{"formula": "amorphous 1:1:2 indium-gallium-zinc oxide", "case": "O atom (bonded to 1 In and 2 Ga; 3.51 Å from the defect) at an O vacancy (charge +2; the missing O was bonded to 1 Ga and 2 Zn; nearest metals Zn at 2.4 Å, Zn at 2.5 Å, Ga at 3.0 Å, Zn at 3.1 Å and Ga at 3.3 Å)", "xc": "r2SCAN meta-GGA", "remark": "such values missed their lab check; a learned potential made the glass", "quadrupole coupling C_Q of ¹⁷O [MHz]": 5.51, "field-gradient asymmetry η": 0.17}
{"formula": "amorphous InGaO_x (In/Ga = 1/1)", "case": "O atom (bonded to 2 In and 1 Ga at 1.90 to 2.05 Å), pristine, quenched model 7", "xc": "r2SCAN meta-GGA", "remark": "such values missed their lab check; a learned potential made the glass", "quadrupole coupling C_Q of ¹⁷O [MHz]": 2.03, "field-gradient asymmetry η": 0.28}